Simulation summary

Formula & Case & Functional & Remark & Result \\
\hline
clean Ru(0001) & reaction Ru(tmm)(CO)3 → Ru(tmm)(CO)2* + CO* (Ru(tmm)(CO)3 = tricarbonyl(trimethylenemethane)ruthenium) at a full inhibitor layer of butylsilane (bound by SiH3(nBu) → SiC4H10* + H2; 6.3 per nm²), 1.57 nm² of surface per supercell & rev-vdW-DF2//r2SCAN+rVV10 & not checked against measurements; from a constrained structure, not a true saddle; other bonds change too; the inhibitors move aside, over an unknown barrier; the reference layer relaxed to a lower form & transition-state energy (relative to the separated reactants) 6.79 eV; activation barrier (from the adsorbed state) 7.10 eV; shift of the transition-state energy by the inhibitor (inhibited less uninhibited surface, each at its best site) 10.13 eV \\
bare TiN(100) & reaction [C7H6O]* + Ru(tmm)(CO)3 → [C7H6O]Ru(tmm)(CO)2* + CO (Ru(tmm)(CO)3 = tricarbonyl(trimethylenemethane)ruthenium) at a full inhibitor layer of benzaldehyde (bound by benzaldehyde → benzaldehyde*; 2.2 per nm²), less one molecule per cell,, 1.78 nm² cell & rev-vdW-DF2//r2SCAN+rVV10 & not checked against measurements; from a constrained structure, not a true saddle & transition-state energy (relative to the separated reactants) 0.73 eV; activation barrier (from the adsorbed state) 1.48 eV \\
bare W(110) & reaction HfCl4 → HfCl3* + Cl* at a full inhibitor layer of CF3C2H4SH (bound by CF3C2H4SH → C3H4SF3* + ½ H2; 6.1 per nm²), 1.48 nm² cell, gas at 10 Pa & transition-state theory on rev-vdW-DF2//r2SCAN+rVV10 & not checked against measurements; a higher saddle may lie on the way; a product has no bond to the surface, and might desorb; an inhibitor lifts off the surface, over an unknown barrier; from a constrained structure, not a true saddle; includes a rearrangement of the surface; the inhibitors move aside, over an unknown barrier; the top may be a constrained point on the way into the layer; with estimated vibrations & log10 of the net rate per site in s⁻¹, ignoring competing reactions (150 °C) -36.1; log10 of the net rate per site in s⁻¹, ignoring competing reactions (250 °C) -29.5; log10 of the net rate per site in s⁻¹, ignoring competing reactions (350 °C) -25.0 \\
aminated monoclinic HfO2(001), with 3.8 bridging NH2 and 3.8 bridging OH per nm² & reaction O-H* + Ru(tmm)(CO)3 → O-Ru(CO)3(tmm·H)* (Ru(tmm)(CO)3 = tricarbonyl(trimethylenemethane)ruthenium), 1.06 nm² cell, gas at 10 Pa & transition-state theory on optB88-vdW//r2SCAN+rVV10 & r2SCAN+rVV10 missed its lab check on sticking probabilities; a lower path may exist; a lower, reacted state exists; crowded by its periodic images; the slab has a lower form; with estimated vibrations & log10 of the rate constant of the reaction from the adsorbed state in s⁻¹ (250 °C) -9.5 \\
amorphous SiO$_{2}$ surface with an OH density of 4.1 nm⁻² & reaction [C6H5O]* + HfCl4 → Cl* + [C6H5O]HfCl3 at a full inhibitor layer of phenol (bound by phenol + OH* → C6H5O* + H2O; 4.1 per nm²), less one molecule per cell,, 1.45 nm² of surface per supercell & r2SCAN+rVV10 & not checked against measurements; one patch of a glass that a learned potential made; the slab has a lower form & reaction energy (from the separated reactants to the adsorbed products) -0.14 eV; reaction energy (from the separated reactants to the separated products) 0.64 eV \\